Calculated properties

At the HSE06 level, aluminum-site antimony (Sb_Al) in a-Al40O60 (at.%) (mean across sites) (remark: this method missed its lab check; a learned potential made the glass) shows a vertical charge transition level above the VBM, charge 0 to +1 of 0.22 eV, a vertical (Franck–Condon) 0 → +1 transition level below the CBM of 5.24 eV, a vertical charge transition level above the VBM, charge -1 to 0 of 2.96 eV and a vertical (Franck–Condon) -1 → 0 transition level below the CBM of 2.50 eV.